DFT results

Task: estimate the rev-vdW-DF2 result for the point defect P$_{S}$ in trigonal ordered W$_{0.5}$Mo$_{0.5}$S$_{0.5}$Te$_{1.5}$ (P3m1, No. 156) (sublattice concentration 1/4).
Answer: ΔE$_{sub}$ 1.20 eV